## bare W(110), reaction [S]* + Ta(NMe2)5 → NMe2* + [S]Ta(NMe2)4 (Ta(NMe2)5 = pentakis(dimethylamido)tantalum) at a full inhibitor layer of butanethiol (bound by BuSH → C4H9* + S* + ½ H2; 2.7 per nm²), 1.48 nm² cell
r2SCAN+rVV10 results
Bader charge on the reacting W atom in the transition state: 0.38 e
Bader charge on the reacting S atom in the transition state: -0.93 e
Bader charge on the reacting Ta atom in the transition state: 2.55 e
Bader charge on the reacting N atom in the transition state: -1.16 e